orthorhombic Sc2InN3 in Immm, no. 71, external pressure of 15 GPa by PBEsol -> volume per atom 10.9 Å3/atom
cubic MgNiAgIn in F-43m, no. 216 by PBEsol -> volume per atom 16.2 Å3/atom
monoclinic AuAg2Zn in C2/m, no. 12 by HSE06 -> volume per atom 16.8 Å3/atom
orthorhombic RbCN in Pmmn, no. 59 by optB88-vdW -> volume per atom 25.3 Å3/atom